Task: estimate the LDA (VWN) result for Ta3CN2 in R32 (remark: doubtful: it includes the strain energy of another functional's geometry).
Answer: energy of mixing from TaN and TaC in the P-6m2 structure -35.13 meV/atom